When SbF5 (C2/c) is calculated with r2SCAN+rVV10, the bulk elastic modulus is 21 GPa.
We ran r²SCAN on Ir2Pd3 (R-3m) and found that its bulk elastic modulus is 247 GPa.
We ran r2SCAN+rVV10 on Bi2SnS4 (C2/m) and found that its bulk elastic modulus is 43 GPa.
We ran r2SCAN+U on Cu2FeIrO4 (P-3m1) and found that its bulk elastic modulus is 174 GPa.
We ran r2SCAN+rVV10 on Ag2MgGaTe4 (I-4) and found that its bulk elastic modulus is 46 GPa.
We ran r²SCAN on CaLaPd4Ge2 (P-6m2) and found that its bulk elastic modulus is 79 GPa.
We ran r2SCAN+rVV10 on Y4BiTe3 (I4/mmm) and found that its bulk elastic modulus is 67 GPa.
We ran r²SCAN on ZrMn2Al5 (I4/mmm) and found that its bulk elastic modulus is 100 GPa.